DFT results

When a (101) slab of La$_{4}$AsSe$_{3}$ (I4/mmm, tetragonal) (LaSe-terminated, with LaAs beneath) is calculated with r2SCAN+rVV10, the work function is 2.39 eV.